First-principles data

compound	space group	case	theory	remark	result
Rh	Fm-3m, No. 225	surface step with line direction [001] on the (110) plane, vicinal model: unreconstructed (210), single-height steps, terrace width = 4.0 Å	PBEsol	-	reduction in step energy per period due to relaxation 1 meV; total coordination deficit per step period relative to the terraces (r_cut = 3.20 Å) 1; periodicity L along the step direction 3.77 Å; ledge height 1.33 Å
non-crystalline Hf0.5Zr0.5O2 layer over a non-crystalline SiO2 underlayer	-	O atom (bonded to 3 Zr at 2.06 to 2.16 Å; 2.2 Å from the defect's centre; 5.6 Å into the amorphous Hf0.5Zr0.5O2 from the interface) at interstitial H (charge +1; 4.6 Å into the amorphous Hf0.5Zr0.5O2 from the interface) in a stack	HSE06 ΔSCF	atoms' shifts narrowly missed their lab check; one small model of the interface	O 1s binding energy shift relative to the average inside the defect-free amorphous Hf0.5Zr0.5O2 -0.19 eV
clean (-111) face of HfO2 in the monoclinic phase	-	C atom (bonded to 3 H and C; one of 2 alike) of intact adsorbed acetylacetone (enol), coverage 0.76 × 10¹⁴ cm⁻²	PBEsol ΔSCF on r²SCAN+rVV10 geometries	not checked against measurements; at best metastable, as a reacted form is lower	C 1s binding energy shift referenced to gas-phase 2,4-pentanedione (C bonded to 3 H and C), mean over 2 such atoms -1.08 eV
a-In–Ga–Zn–O with cation ratio In:Ga:Zn = 5:1:6	-	In atom (bonded to 6 O; 3.90 Å from the defect) at an O vacancy holding one H (charge -1; as H on metal; the missing O was bonded to 1 In and 2 Zn; nearest metals Zn at 1.9 Å, Zn at 2.0 Å, In at 2.4 Å, In at 2.7 Å and Zn at 2.8 Å)	r²SCAN	not checked against measurements; a learned potential made the glass; metals trap two of the electrons, and in HSE06 such forms are almost never as stable as charge +1; without the cell's charged background, about 0.2 eV higher per unit of positive charge; with the core hole its sign may differ	initial-state In 1s core-level binding energy shift relative to the In average in the defect-free film -0.45 eV; In 1s binding energy shift without final-state effects, relative to the same atom in the absence of the defect -0.06 eV
polar orthorhombic (Pca21) HfO2 with Ca on 3.12% of the cation sites and Nb on 6.25% of the cation sites	-	stress-free, one quasi-random Hf29Nb2CaO64 cell, uniform polarization reversal through the tetragonal structure	r²SCAN+rVV10	-	saddle-point volume per cation site 33.26 Å3; computed E_g (at the transition state) 3.71 eV
amorphous Al2O3 with 7.2 F per nm²	-	ligand transfer F* + GaCl3 → Cl* + GaFCl2, which hands Cl to a top Al atom (originally bonded to 2 O and 2 F), 1.11 nm² cell	transition-state theory on RPBE//r²SCAN+rVV10	r2SCAN+rVV10 missed its lab check on barriers; a higher saddle may lie on the way; a lower path may exist; one patch of a glass that a learned potential made; the products lie above the transition state; the surface is metastable, as it has a lower form	log10(rate/s⁻¹) per free site, from the gas at 1 Torr and 250 °C -6.2; log10(rate/s⁻¹) per free site, from the gas at 1 Torr and 350 °C -5.2; log10 of the unimolecular rate constant in s⁻¹ at 150 °C, adsorbed state to transition state 0.7; log10 of the unimolecular rate constant in s⁻¹ at 250 °C, adsorbed state to transition state 3.0; log10 of the unimolecular rate constant in s⁻¹ at 350 °C, adsorbed state to transition state 4.6
amorphous In-Ga oxide (In:Ga = 2:1)	-	Ga atom (bonded to 5 O; 3.89 Å from the defect) at an O vacancy with one H 2.8 Å away (charge -1; as H on metal; the missing O was bonded to 2 In and 2 Ga; the metals nearest to the vacant site are In at 1.8 Å, Ga at 1.9 Å, In at 2.2 Å, Ga at 2.5 Å and Ga at 3.6 Å)	LAK on r²SCAN geometries	such values missed their lab check; a learned potential made the glass; metals trap two of the electrons, and in HSE06 such forms are almost never as stable as charge +1; includes a lasting rearrangement of the glass	⁷¹Ga quadrupolar coupling constant C_Q -16.7 MHz
GaSb	-	interstitial copper atom (Cu_i), [defect] = 1×10²⁰ cm⁻³, q = +1, ignoring scattering from mobile carriers	r²SCAN + T-matrix and Boltzmann transport	this method missed its lab check on dopants that give free carriers; the defect's scattering is probably a little low	thermal conductivity (lattice part, 200 K) 32.8 W m-1 K-1; thermal conductivity (lattice part, 400 K) 18.2 W m-1 K-1; thermal conductivity (lattice part, 600 K) 12.2 W m-1 K-1